InWO4 (space group P2/c) | DFT (r2SCAN) | modulus of rigidity (G): 62 GPa | tensile modulus: 162 GPa
Ni2ZrTe3 (space group P21/m), (10-1) face | r2SCAN+rVV10 | work function Φ: 4.88 eV
Zn4SeS3 (space group R3m) | DD-r2SCANH with spin-orbit coupling | calculated electronic band gap: 3.17 eV
Ba3(UO2)2(As2O7)(AsO4)2 (space group C2/c) | r2SCAN+rVV10 | crystallographic density D_x: 5.71 g/cm³ | energy relative to the most stable decomposition products: 0 meV/atom | atomization energy per atom: 5.53 eV atom⁻¹
Y3In (space group P63/mmc), neutral V_Y defect, Y-rich | DFT (r2SCAN) | energy of formation: 1.10 eV
TiTeS (space group P-3m1) | r2SCAN+rVV10 | incompressibility: 36 GPa
AgAuSe (space group C2/m), (001) face | DFT (r2SCAN) | surface energy: 0.34 J m-2
Nb4W5 (space group I4/mmm) | DFT (r2SCAN) | mean specific surface energy of the Wulff polyhedron: 2.96 J m-2 | Wulff shape flatness: 1 | elongation of the equilibrium crystal habit: 1.05 | sphericity Ψ of the equilibrium particle shape: 0.94 | formation energy ΔE_f for a 5 nm crystallite: 0.352 eV atom⁻¹
Ca4Zr3O10 (space group Pbca) | DFT (r2SCAN) | formation energy per atom: -3.55 eV atom⁻¹
RbLaW2O8 (space group C2/m) | DFT (r2SCAN) | incompressibility: 93 GPa
TbMnO4 (space group I41/amd) | r2SCAN+U (remark: 4f moments left out) | net magnetization: 0.00 μB/atom
Hf15Ti16MnAl16 (space group P-3m1), no spin | DFT (r2SCAN) | crystallographic density D_x: 7.63 g/cm³ | atomization energy per atom: 5.13 eV atom⁻¹ | D(E_F): 0.872 per eV per atom